r2SCAN gives RhCaGeSi2 (space group #107) an interband part of Im ε(ω) at a photon energy of 0.5 eV of 78, an interband part of Im ε(ω) at a photon energy of 0.75 eV of 69, an interband part of Im ε(ω) at a photon energy of 1 eV of 44, an interband part of Im ε(ω) at a photon energy of 1.25 eV of 31, an interband part of Im ε(ω) at a photon energy of 1.5 eV of 32 and an interband part of Im ε(ω) at a photon energy of 2 eV of 14.